Compound, Space group, System, Theory, Result
Mo2SSe3, Pmc21, -, MACE-MPA-0+D3(BJ) (machine-learned potential), cell volume per atom 19.7 Å³ per atom
Al3Ge2La3Rh, No. 189, "(10-10) facet, d_slab = 12.5 Å", r²SCAN, nearest-neighbor distance averaged over all atoms 2.790 Å; z_max − z_min of the slab's atomic positions 11.36 Å; min. internuclear distance 2.674 Å